DFT results

Calculations on Hf₂Pt₃ (101) (space group I4/mmm) (top layer half a plane of Pt, then Pt and Hf) with r²SCAN yield an isotropic surface stress f (tensile positive) of 1.3 N/m.